{"formula": "SmCsO2", "sg": "R-3m, No. 166", "xc": "MACE-MPA-0 (machine-learned potential)", "bulk modulus K [GPa]": 68}